Computed values

Formula  System  Method  Remark  Result
dimerized Si0.5Ge0.5(100)-(2×1) with all dimer atoms singly capped by hydrogen  etch step (*Ge)(*Si)(*SiH)GeF + HF(g) → (*Si)(*SiH)GeF2 + *GeH (HF breaking the Ge-Ge back bond), at the Ge initially bonded to F (1.77 Å), Si (2.40 Å), Si (2.47 Å) and Ge (2.44 Å), breaking its 2.44 Å bond, 1.22 nm² cell  transition-state theory on RPBE//r2SCAN+rVV10  r2SCAN+rVV10 missed its lab check on barriers; one random arrangement of the alloy  log10 of the reaction rate per free site in s⁻¹ from the gas phase at 1 Torr and 25 °C -22.6; log10 of the reaction rate per free site in s⁻¹ from the gas phase at 1 Torr and 250 °C -11.7; log10 of the reaction rate per free site in s⁻¹ from the gas phase at 1 Torr and 600 °C -5.9; log10 of the rate constant in s⁻¹ for passage from the adsorbed state through the TS at 25 °C -15.6
Ge(100)-(2×1), with one Br on each dimer atom  etch step (*Ge)GeBr3 + HBr(g) → *GeH + GeBr4(g) (HBr breaking the last Ge-Ge back bond; once the site has reacted with 2 Br2), 1.28 nm² cell  transition-state theory on HSE06-D3(BJ)//r2SCAN+rVV10 with a ωB97M-V cluster correction  r2SCAN+rVV10 missed its lab check on barriers; a barrierless path may exist; a higher saddle may lie on the way; includes the strain of a crowded layer; other bonds change too; the saddle covers only a later part of the step  log10 of the reaction rate per free site in s⁻¹ from the gas phase at 1 Torr and 25 °C 2.2; log10 of the reaction rate per free site in s⁻¹ from the gas phase at 1 Torr and 250 °C 2.5; log10 of the reaction rate per free site in s⁻¹ from the gas phase at 1 Torr and 600 °C 2.8; common logarithm of the barrier-crossing rate coefficient in s⁻¹ from the beginning of the reaction path at 25 °C -6.7; common logarithm of the barrier-crossing rate coefficient in s⁻¹ from the beginning of the reaction path at 250 °C 0.9; common logarithm of the barrier-crossing rate coefficient in s⁻¹ from the beginning of the reaction path at 600 °C 4.9
amorphous Si3N4 slab bearing 4.3 NH2 and 4.3 NH per square nanometer of surface  etch step (*N)3Si(OH) + H2O(g) → (*N)2Si(OH)2 + *NH (H2O breaking the Si-N back bond, with a neighbouring group of the surface as the proton's relay), Si site with initial bond lengths Si-O 1.65 Å and Si-N 1.73, 1.78, 1.79 Å, breaking the 1.73 Å bond, 1.16 nm² cell  transition-state theory on HSE06-D3(BJ)//r2SCAN+rVV10  r2SCAN+rVV10 missed its lab check on barriers; a lower path may exist; its edge-sharing tetrahedra may be unusually reactive; one patch of a glass that a learned potential made; one site of one small amorphous model; the surface is metastable, as it has a lower form  log10 of the reaction rate per free site in s⁻¹ from the gas phase at 1 Torr and 250 °C -12.7; log10 of the reaction rate per free site in s⁻¹ from the gas phase at 1 Torr and 600 °C -7.4; log10 of the rate constant in s⁻¹ for passage from the adsorbed state through the TS at 25 °C -23.6; log10 of the rate constant in s⁻¹ for passage from the adsorbed state through the TS at 250 °C -8.4; log10 of the rate constant in s⁻¹ for passage from the adsorbed state through the TS at 600 °C -0.4
(2×1)-reconstructed Si(100) surface with each dimer atom capped by a single H  etch step (*Si)2(*SiH)Si• + C2F6(g) → (*Si)2(*SiH)SiF + CF3(CF2)(g) (the dangling bond taking F from C2F6), 1.18 nm² surface cell  transition-state theory on RPBE//r2SCAN+rVV10  r2SCAN+rVV10 missed its lab check on barriers; semilocal DFT tends to lower or remove radicals' barriers  log10 of the reaction rate per free site in s⁻¹ from the gas phase at 1 Torr and 25 °C -16.3; log10 of the reaction rate per free site in s⁻¹ from the gas phase at 1 Torr and 250 °C -8.3; log10 of the reaction rate per free site in s⁻¹ from the gas phase at 1 Torr and 600 °C -3.7
clean AlN(10-10)  reaction GeH4(g) → GeH3* + H* (dissociative adsorption; GeH3 goes to the N atom and H to the Al atom) at two bonded surface atoms (bare Al and bare N), 1.23 nm² cell  transition-state theory on r2SCAN+rVV10  this method missed its lab check on barriers  log10 of the reaction rate per free site in s⁻¹ from the gas at 1 Torr and 1100 °C 3.4; log10 of the reaction rate per free site in s⁻¹ from the gas at 1 Torr and 1350 °C 3.4; log10 of the reaction rate per free site in s⁻¹ from the gas at 1 Torr and 1600 °C 3.4; common logarithm of the rate constant in s⁻¹ for the adsorbed reactant to cross the barrier at 1100 °C 10.8; common logarithm of the rate constant in s⁻¹ for the adsorbed reactant to cross the barrier at 1350 °C 11.0; common logarithm of the rate constant in s⁻¹ for the adsorbed reactant to cross the barrier at 1600 °C 11.1
hydroxylated rutile SnO2 (110) surface with terminal and bridging OH densities of 4.7 and 4.7 nm⁻² respectively  reaction O-H* + InMe3 → O-InMe2* + CH4 (first ligand exchange), 1.29 nm² surface cell  transition-state theory on HSE06-D3(BJ)//r2SCAN+rVV10  r2SCAN+rVV10 missed its lab check on barriers; other bonds change too; sensitive to the slab's thickness  log10 of the reaction rate per free site in s⁻¹ from the gas at 1 Torr and 400 °C 4.1; common logarithm of the rate constant in s⁻¹ for the adsorbed reactant to cross the barrier at 100 °C 8.8; common logarithm of the rate constant in s⁻¹ for the adsorbed reactant to cross the barrier at 200 °C 9.3; common logarithm of the rate constant in s⁻¹ for the adsorbed reactant to cross the barrier at 300 °C 9.6; common logarithm of the rate constant in s⁻¹ for the adsorbed reactant to cross the barrier at 400 °C 9.8
amorphous HfOF2  ligand transfer F* + HCl → Cl* + HF, which hands Cl to a top Hf atom (originally bonded to 6 F), 1.39 nm² cell  transition-state theory on r2SCAN+rVV10  this method missed its lab check on barriers; one site of one small amorphous model; the barrier may be largely the molecule's release from another site; the products lie above the transition state  log10 of the reaction rate per free site (s⁻¹) from the gas at 1 Torr and 150 °C 1.6; log10 of the reaction rate per free site (s⁻¹) from the gas at 1 Torr and 250 °C 1.7; log10 of the reaction rate per free site (s⁻¹) from the gas at 1 Torr and 350 °C 1.9; lg(k/s⁻¹) at 150 °C, reactant already adsorbed 5.5; lg(k/s⁻¹) at 250 °C, reactant already adsorbed 6.8; lg(k/s⁻¹) at 350 °C, reactant already adsorbed 7.8
otherwise clean GaAs(110)  reaction AsH3(g) + CH3* → AsH2* + CH4(g) (exchange with a surface group; the molecule's H atom bonds to the surface group's C atom, and the rest of the molecule stays on the surface) at a surface Ga atom, a neighbouring As bears H, 1.35 nm² cell  transition-state theory on HSE06-D3(BJ)//r2SCAN+rVV10  not checked against measurements  log10 of the reaction rate per free site in s⁻¹ from the gas at 1 Torr and 400 °C 0.3; log10 of the reaction rate per free site in s⁻¹ from the gas at 1 Torr and 550 °C 0.6; log10 of the reaction rate per free site in s⁻¹ from the gas at 1 Torr and 700 °C 0.8; common logarithm of the rate constant in s⁻¹ for the adsorbed reactant to cross the barrier at 400 °C 4.1; common logarithm of the rate constant in s⁻¹ for the adsorbed reactant to cross the barrier at 550 °C 5.5; common logarithm of the rate constant in s⁻¹ for the adsorbed reactant to cross the barrier at 700 °C 6.4
otherwise clean GaN(10-10), one Al in the nearest like top site (not bonded to the site)  reaction NH3(g) + CH3* → NH2* + CH4(g) (exchange with a surface group; the molecule's H atom bonds to the surface group's C atom, and the rest of the molecule stays on the surface) at a surface Ga atom, co-adsorbed H on an adjacent N, slab supercell with 1.32 nm² surface area per side  transition-state theory on HSE06-D3(BJ)//r2SCAN+rVV10  not checked against measurements  log10 of the reaction rate per free site in s⁻¹ from the gas at 1 Torr and 700 °C 4.1; log10 of the reaction rate per free site in s⁻¹ from the gas at 1 Torr and 900 °C 3.8; log10 of the reaction rate per free site in s⁻¹ from the gas at 1 Torr and 1100 °C 3.6; common logarithm of the rate constant in s⁻¹ for the adsorbed reactant to cross the barrier at 700 °C 5.6; common logarithm of the rate constant in s⁻¹ for the adsorbed reactant to cross the barrier at 900 °C 6.9; common logarithm of the rate constant in s⁻¹ for the adsorbed reactant to cross the barrier at 1100 °C 7.9
HfF4 (100) surface  ligand transfer F* + CCl4 → Cl* + CFCl3, which hands Cl to a top Hf atom (originally bonded to 6 F), 1.52 nm² surface cell  transition-state theory on ωB97M-V//r2SCAN+rVV10  r2SCAN+rVV10 missed its lab check on barriers; this method's largest rise lies between other states  log10 of the reaction rate per free site (s⁻¹) from the gas at 1 Torr and 150 °C 1.2; log10 of the reaction rate per free site (s⁻¹) from the gas at 1 Torr and 250 °C 1.2; log10 of the reaction rate per free site (s⁻¹) from the gas at 1 Torr and 350 °C 1.3; lg(k/s⁻¹) at 150 °C, reactant already adsorbed 8.0; lg(k/s⁻¹) at 250 °C, reactant already adsorbed 8.9; lg(k/s⁻¹) at 350 °C, reactant already adsorbed 9.5
bare Au(111)  reaction N2H4 → NH2* + NH2* (dissociative adsorption), 1.16 nm² cell  transition-state theory on RPBE//r2SCAN+rVV10  r2SCAN+rVV10 missed its lab check on barriers  log10 of the reaction rate per free site in s⁻¹ from the gas at 1 Torr and 100 °C -17.7; log10 of the reaction rate per free site in s⁻¹ from the gas at 1 Torr and 200 °C -13.5; log10 of the reaction rate per free site in s⁻¹ from the gas at 1 Torr and 300 °C -10.7; log10 of the reaction rate per free site in s⁻¹ from the gas at 1 Torr and 400 °C -8.7
hydroxylated monoclinic HfO2(-111) with 2.3 terminal and 2.3 bridging OH/nm²  reaction Fe(CO)5 → Fe(CO)4* + CO (neutral ligand's displacement), 1.31 nm² surface cell  transition-state theory on r2SCAN+rVV10  not checked against measurements  log10 of the reaction rate per free site in s⁻¹ from the gas at 1 Torr and 100 °C -6.2; log10 of the reaction rate per free site in s⁻¹ from the gas at 1 Torr and 200 °C -4.8; log10 of the reaction rate per free site in s⁻¹ from the gas at 1 Torr and 300 °C -3.9; log10 of the reaction rate per free site in s⁻¹ from the gas at 1 Torr and 400 °C -3.2; common logarithm of the rate constant in s⁻¹ for the adsorbed reactant to cross the barrier at 100 °C -5.0; common logarithm of the rate constant in s⁻¹ for the adsorbed reactant to cross the barrier at 200 °C -1.1
zinc-blende-structure ZnS(110), clean  etch step NF3(g) → F (on 1 Zn) + NF2 (on 1 S) (NF3 breaking its N-F bond), 1.22 nm² surface cell  transition-state theory on ωB97M-V//r2SCAN+rVV10  not checked against measurements  log10 of the reaction rate per free site (s⁻¹) from the gas at 1 Torr and 25 °C -10.7; log10 of the reaction rate per free site (s⁻¹) from the gas at 1 Torr and 250 °C -5.3; log10 of the reaction rate per free site (s⁻¹) from the gas at 1 Torr and 600 °C -2.3; lg(k/s⁻¹) at 25 °C, reactant already adsorbed -4.0; lg(k/s⁻¹) at 250 °C, reactant already adsorbed 2.8; lg(k/s⁻¹) at 600 °C, reactant already adsorbed 6.5
fluorine-passivated wurtzite ZnO(10-10) with 11.9 fluorine atoms per nm²  ligand transfer F* + WCl6 → Cl* + WFCl5, which hands Cl to a top Zn atom (originally bonded to 4 F and 1 O), 1.34 nm² surface cell  transition-state theory on HSE06-D3(BJ)//r2SCAN+rVV10  r2SCAN+rVV10 missed its lab check on barriers; the surface is metastable, as it has a lower form  log10 of the reaction rate per free site (s⁻¹) from the gas at 1 Torr and 150 °C 1.1; log10 of the reaction rate per free site (s⁻¹) from the gas at 1 Torr and 250 °C 1.1; log10 of the reaction rate per free site (s⁻¹) from the gas at 1 Torr and 350 °C 1.0; lg(k/s⁻¹) at 150 °C, reactant already adsorbed 5.5; lg(k/s⁻¹) at 250 °C, reactant already adsorbed 6.8; lg(k/s⁻¹) at 350 °C, reactant already adsorbed 7.7
(101)-oriented alpha-cristobalite SiO2 with a silanol number of 4.9 OH/nm2 (all single silanols)  reaction O-BCl2* + H2O2 → O-BCl(OOH)* + HCl (co-reactant's ligand exchange; following O-H* + BCl3 → O-BCl2* + HCl; the grafted B is bonded to one O of the surface), 1.63 nm² supercell  transition-state theory on HSE06-D3(BJ)//r2SCAN+rVV10 with a ωB97M-V cluster correction  r2SCAN+rVV10 missed its lab check on barriers  log10 of the reaction rate per free site (s⁻¹) from the gas phase at 1 Torr and 100 °C 4.2; log10 of the reaction rate per free site (s⁻¹) from the gas phase at 1 Torr and 200 °C 3.2; log10 of the reaction rate per free site (s⁻¹) from the gas phase at 1 Torr and 300 °C 2.5; log10 of the reaction rate per free site (s⁻¹) from the gas phase at 1 Torr and 400 °C 2.1; lg(k/s⁻¹) for passage over the barrier from the adsorbed state at 100 °C 7.4; lg(k/s⁻¹) for passage over the barrier from the adsorbed state at 200 °C 8.4
GaN(10-10), with one NH2 on each top Ga and one H on each top N  reaction N-GaCl2* + NH3 → N-GaCl(NH2)* + HCl (co-reactant's ligand exchange; following N-H* + GaCl3 → N-GaCl2* + HCl; the grafted Ga is bonded to one N and one NH2 of the surface), 0.99 nm² cell  transition-state theory on HSE06-D3(BJ)//r2SCAN+rVV10  r2SCAN+rVV10 missed its lab check on barriers; a higher saddle may lie on the way; the products lie above the transition state  log10 of the reaction rate per free site (s⁻¹) from the gas phase at 1 Torr and 100 °C -4.3; log10 of the reaction rate per free site (s⁻¹) from the gas phase at 1 Torr and 200 °C -3.0; log10 of the reaction rate per free site (s⁻¹) from the gas phase at 1 Torr and 300 °C -2.2; log10 of the reaction rate per free site (s⁻¹) from the gas phase at 1 Torr and 400 °C -1.6; lg(k/s⁻¹) for passage over the barrier from the adsorbed state at 100 °C 0.0; lg(k/s⁻¹) for passage over the barrier from the adsorbed state at 200 °C 2.4
a-AlOF  ligand transfer F* + SiHCl(CH3)2 → H* + SiFCl(CH3)2, which hands H to a top Al atom (originally bonded to 4 F and 2 O), 1.39 nm² surface cell  transition-state theory on r2SCAN+rVV10  this method missed its lab check on barriers; a lower path may exist; one site of one small amorphous model; the barrier may be largely the molecule's release from another site; the starting site has a lower form  log10 of the reaction rate per free site (s⁻¹) from the gas at 1 Torr and 150 °C -11.9; log10 of the reaction rate per free site (s⁻¹) from the gas at 1 Torr and 250 °C -9.7; log10 of the reaction rate per free site (s⁻¹) from the gas at 1 Torr and 350 °C -8.1; lg(k/s⁻¹) at 150 °C, reactant already adsorbed -9.6; lg(k/s⁻¹) at 250 °C, reactant already adsorbed -5.5; lg(k/s⁻¹) at 350 °C, reactant already adsorbed -2.8
Cl-covered Ge(001)-2×1  reaction AsH3(g) + Cl* → AsH2* + HCl(g) (exchange with a surface group; the two bonds swap partners) at a surface Sn atom next to Ge, 2.56 nm² cell  transition-state theory on rev-vdW-DF2//r2SCAN+rVV10  not checked against measurements  log10 of the reaction rate per free site in s⁻¹ from the gas at 1 Torr and 300 °C -3.4; log10 of the reaction rate per free site in s⁻¹ from the gas at 1 Torr and 400 °C -2.5; log10 of the reaction rate per free site in s⁻¹ from the gas at 1 Torr and 500 °C -1.9
LaF3 (0001) surface  ligand transfer F* + GeCl4 → Cl* + GeFCl3, which hands Cl to a top La atom (originally bonded to 9 F), 1.33 nm² surface cell  transition-state theory on RPBE//r2SCAN+rVV10  r2SCAN+rVV10 missed its lab check on barriers; other bonds change too; the saddle may be that of another motion  log10 of the reaction rate per free site (s⁻¹) from the gas at 1 Torr and 150 °C -11.6; log10 of the reaction rate per free site (s⁻¹) from the gas at 1 Torr and 250 °C -9.2; log10 of the reaction rate per free site (s⁻¹) from the gas at 1 Torr and 350 °C -7.6
bare NiO(100)  ligand transfer O* + SF4 → O-SF3* + F*, which hands F to a top Ni atom (originally bonded to 5 O), 1.38 nm² cell  transition-state theory on rev-vdW-DF2//r2SCAN+rVV10  not checked against measurements; a lower path may exist  log10 of the reaction rate per free site (s⁻¹) from the gas at 1 Torr and 150 °C 4.7; log10 of the reaction rate per free site (s⁻¹) from the gas at 1 Torr and 250 °C 3.9; log10 of the reaction rate per free site (s⁻¹) from the gas at 1 Torr and 350 °C 3.4; lg(k/s⁻¹) at 150 °C, reactant already adsorbed 7.8; lg(k/s⁻¹) at 250 °C, reactant already adsorbed 8.8; lg(k/s⁻¹) at 350 °C, reactant already adsorbed 9.4
amorphous InGaZnO4 with 6.9 OH per nm²  reaction OH* + MeOH → OMe* + H2O (surface group's replacement), 1.16 nm² cell  transition-state theory on RPBE//r2SCAN+rVV10  not checked against measurements; one patch of a glass that a learned potential made; the barrier may be largely the molecule's release from another site  log10 of the reaction rate per free site (s⁻¹) from the gas phase at 1 Torr and 100 °C -9.2; log10 of the reaction rate per free site (s⁻¹) from the gas phase at 1 Torr and 200 °C -7.3; log10 of the reaction rate per free site (s⁻¹) from the gas phase at 1 Torr and 300 °C -6.0; log10 of the reaction rate per free site (s⁻¹) from the gas phase at 1 Torr and 400 °C -5.1; lg(k/s⁻¹) for passage over the barrier from the adsorbed state at 100 °C 0.7; lg(k/s⁻¹) for passage over the barrier from the adsorbed state at 200 °C 2.9
hydroxylated β-Ga2O3(010) with a terminal-OH coverage of 5.8 per nm² and a bridging-OH coverage of 5.8 per nm²  reaction OH* + N2H4 → NHNH2* + H2O (surface group's replacement), 1.37 nm² surface cell  transition-state theory on ωB97M-V//r2SCAN+rVV10  not checked against measurements; the barrier may be largely the molecule's release from another site; the products lie above the transition state  log10 of the reaction rate per free site in s⁻¹ from the gas at 1 Torr and 400 °C 2.6; common logarithm of the rate constant in s⁻¹ for the adsorbed reactant to cross the barrier at 100 °C -2.4; common logarithm of the rate constant in s⁻¹ for the adsorbed reactant to cross the barrier at 200 °C 0.7; common logarithm of the rate constant in s⁻¹ for the adsorbed reactant to cross the barrier at 300 °C 2.8; common logarithm of the rate constant in s⁻¹ for the adsorbed reactant to cross the barrier at 400 °C 4.3
fluorinated α-Al2O3(0001), θ(F) = 15.3 nm⁻²  ligand transfer F* + AlH(CH3)2 → H* + AlF(CH3)2, which hands H to a top Al atom (originally bonded to 3 O and 3 F), 1.37 nm² surface cell  transition-state theory on rev-vdW-DF2//r2SCAN+rVV10  r2SCAN+rVV10 missed its lab check on barriers; a lower path may exist  log10 of the reaction rate per free site (s⁻¹) from the gas at 1 Torr and 150 °C -16.5; log10 of the reaction rate per free site (s⁻¹) from the gas at 1 Torr and 250 °C -13.2; log10 of the reaction rate per free site (s⁻¹) from the gas at 1 Torr and 350 °C -10.9; lg(k/s⁻¹) at 150 °C, reactant already adsorbed -7.7; lg(k/s⁻¹) at 250 °C, reactant already adsorbed -3.9; lg(k/s⁻¹) at 350 °C, reactant already adsorbed -1.3